First-principles data

Calculations on CHf4N3 (Pm-3m) with revPBE yield a density of states within about 0.4 eV of the Fermi energy of 0.263 states/eV per atom. Calculations on a carbon substitutional on nitrogen (site 3 of 4) in N3NbTi2 (Pmmm) (16.7% C doping) with DFT (LDA) yield a density of states within about 0.4 eV of the Fermi energy of 0.421 states/eV per atom. With DFT-PBEsol, we obtain for a neutral cobalt-on-titanium antisite in Co4NbTi (F-43m) (24-atom supercell) a density of states within about 0.4 eV of the Fermi energy of 1.430 states/eV per atom. With DFT-PBEsol, we obtain for Ir2MoO10W (Cm) a density of states within about 0.4 eV of the Fermi energy of 0.304 states/eV per atom and an energy relative to the composition-weighted average of IrMoO5 and IrWO5 in their Amm2 forms of -0.732 meV per atom. Calculations on a silver substitutional on nickel (next to 4 Ni, 3 Pt and 3 Si) in IrNi5Pt2Si4 (P3m1) (6.67% Ag doping) with DFT-PBE yield a density of states within about 0.4 eV of the Fermi energy of 0.435 states/eV per atom. Calculations on Ga6La (P4/nbm) with DFT-PBEsol (remark: doubtful) yield a density of states within about 0.4 eV of the Fermi energy of 0.164 states/eV per atom. Calculations on a neutral Mo vacancy (site 1 of 2) in TaWMo2N4 (P2/m) (32-atom cell) with DFT-r2SCAN yield a density of states within about 0.4 eV of the Fermi energy of 0.372 states/eV per atom. Calculations on CSi3 (P-4m2) with DFT (LDA) yield a density of states within about 0.4 eV of the Fermi energy of 0.145 states/eV per atom. Calculations on Hf3N5Zr2 (C2/m) with r2SCAN+SOC yield a density of states within about 0.4 eV of the Fermi energy of 0.304 states/eV per atom. With DFT-PBE, we obtain for a lead substitutional on tantalum in C2NbTa (P4/mmm) (1 of 8 replaced) a density of states within about 0.4 eV of the Fermi energy of 0.351 states/eV per atom. With DFT-PBEsol, we obtain for a gold substitutional on copper (site 1 of 2) in AgCu3 (P4/mmm) (-2% equibiaxial strain parallel to (001), Au doping level 16.7%) a density of states within about 0.4 eV of the Fermi energy of 0.286 states/eV per atom. With DFT (LDA), we obtain for a silver substitutional on gold in Au2Na (Fd-3m) (1 of 16 replaced) (remark: doubtful: the k-mesh, or the interpolation on it, may be too coarse) a density of states within about 0.4 eV of the Fermi energy of 0.258 states/eV per atom. With rev-vdW-DF2, we obtain for an antimony substitutional on tellurium in HfSe2Te2Zr (P2/m) (12.5% Sb doping) a density of states within about 0.4 eV of the Fermi energy of 0.272 states/eV per atom. With LAK, we obtain for Rh2TiZn (P4/mmm) a density of states within about 0.4 eV of the Fermi energy of 0.168 states/eV per atom. Calculations on a bromine substitutional on tellurium (site 7 of 8) in MoTe8W3 (Pm) (12.5% Br doping) with LDA+SOC yield a density of states within about 0.4 eV of the Fermi energy of 0.306 states/eV per atom. Calculations on a germanium substitutional on silicon in orthorhombic PtSi (Pnma) (25% Ge doping) with DFT-PBEsol yield a density of states within about 0.4 eV of the Fermi energy of 0.246 states/eV per atom.